Computed values

Task: estimate the HSE06 result for an O vacancy with added NH near the interface of amorphous HfO2 on amorphous In2O3 (2.0 Å into the amorphous HfO2 from interface 1) (remark: one site in one model; a lower structure may be missing; not checked against measurements).
Answer: binding energy with respect to the gas-phase NH radical (positive when bound) for E_F at the conduction band edge of amorphous In2O3 2.77 eV

Q: What does r²SCAN-D4//ωB97X-D3(BJ) give for the homogeneous gas-phase protolytic reaction between MoO2I2 and N2H4 producing MoO2(NH2NH)I and HI (remark: the same calculation in ωB97M-V missed its lab check on activation energies)?
A: The enthalpy of the singlet transition state for step 2 of 2 relative to the separated reactants at 298 K is -14.3 kJ mol⁻¹.

Q: What does HSE06 on r²SCAN+rVV10 geometries give for zinc blende Ga0.75Sc0.25N with Lu on 12.5% of the cation sites (stress-free, one quasi-random Ga30Sc12Lu6N48 cell) (remark: not checked against measurements)?
A: The relative energy with respect to the wurtzite phase is 78.4 meV per formula unit.

Q: What does HSE06 on r²SCAN geometries give for an In atom (bonded to 6 O at 2.11 to 2.28 Å) in In2O3 with an amorphous structure (undefected host, quenched structure no. 2) (remark: such values missed their lab check, which had only other elements; a learned potential made the glass)?
A: The ¹¹⁵In quadrupole coupling C_Q (eQV_zz/h) is 123 MHz.

Q: What does rev-vdW-DF2//r²SCAN+rVV10 give for the reaction O-H* + HfCl4 → O-HfCl3* + HCl on amorphous SiO2 with 4.1 OH per nm² (1.45 nm² cell) (remark: r2SCAN+rVV10 missed its lab check on barriers; one patch of a glass that a learned potential made; the slab has a lower form)?
A: The activation energy from the adsorbed state is 0.57 eV and the E_TS − E(separated reactants) is -0.47 eV.

Task: estimate the LDA result for wurtzite-type GaN with yttrium substituted on 33.3% of the cation sites ((0001) layer under equibiaxial strain of -3%, one Ga32Y16N48 special quasi-random cell, domain-wall-free polarity inversion through the h-BN-like layered structure) (remark: the same calculation in r2SCAN+rVV10 missed its lab check; real films switch at far lower fields).
Answer: intrinsic coercive field from the maximum slope of the switching path, forward 40.1 MV/cm and intrinsic coercive field for backward switching, from the steepest slope of the energy path 42.9 MV/cm

Task: estimate the B3LYP-D4/C-PCM result for the first transition state in the aqueous cleavage of the Hf-O bond of Hf(OH)3-OSi(OH)3 (a cluster model of a silicate of Hf) by H3PO4 (3 further explicit waters, etchant at 1 mol/L, a path on which the metal first binds the new group; at this point: Hf-O forms).
Answer: Hf–O_LG distance (LG: leaving group) 2.003 angstrom, imaginary frequency (absolute value) 72 cm-1, incipient Hf–O bond length 3.231 angstrom and forming bond–leaving group bond angle 78 deg

Q: What does scalar-relativistic PBE0 give for an isolated neutral N–Xe atom pair (lowest-energy state found, with respect to the isolated atoms) (remark: not checked against measurements)?
A: The interaction energy at a separation of 0.5 Å is 787.8 eV, the interaction energy at a separation of 0.6 Å is 451.4 eV, the interaction energy at a separation of 0.7 Å is 275.2 eV, the interaction energy at a separation of 0.8 Å is 176.3 eV, the interaction energy at a separation of 0.9 Å is 115.6 eV and the interaction energy at a separation of 1 Å is 73.83 eV.

Task: estimate the CCSD(T)//ωB97X-D3(BJ) result for the reaction RuOBr(g) + e⁻ → RuO⁻(g) + Br(g) (remark: not checked against measurements; some of this molecule's thresholds have a large triples correction; a ground state's spin is unsure).
Answer: thermochemical threshold at 0 K 1.64 eV

Q: What does r²SCAN give for an O atom (bonded to 1 In, 1 Ga and 1 Zn; 3.09 Å from the defect) at an O vacancy (charge 0; the missing O was bonded to 2 In and 2 Ga; nearest metals In at 1.6 Å, Ga at 2.0 Å, Ga at 2.4 Å, In at 2.6 Å and Zn at 2.9 Å) in amorphous InGaZnO4 (remark: not checked against measurements; a learned potential made the glass; with the core hole its sign may differ)?
A: The initial-state oxygen 1s core-electron binding energy minus its mean value in the film without defects is -0.06 eV and the change in the atom's initial-state O 1s binding energy on introducing the defect is 0.10 eV.

Task: estimate the RPBE + a Boltzmann size-effect model result for V2B3 in Cmcm (averaged over orientations, single crystal with fully diffuse surfaces) (remark: not checked against measurements; its bulk resistivity comes from a calculation that missed its lab check).
Answer: film resistivity ρ at t = 5 nm, T = 295 K 24.4 μΩ-cm, film resistivity ρ at t = 10 nm, T = 295 K 19.1 μΩ-cm, film resistivity ρ at t = 20 nm, T = 295 K 16.3 μΩ-cm and film resistivity ρ at t = 50 nm, T = 295 K 14.7 μΩ-cm

Q: What does HSE06 on r²SCAN+rVV10 geometries give for α-PbO2-type TiO2 with 2 Sc for Ti and 1 Mo for Ti in 8 formula units (lowest arrangement found, stress-free, space group P1) (remark: not checked against measurements; the α-PbO2-type cell's phonons weren't tested)?
A: The calculated VBM–CBM gap is 3.6 eV.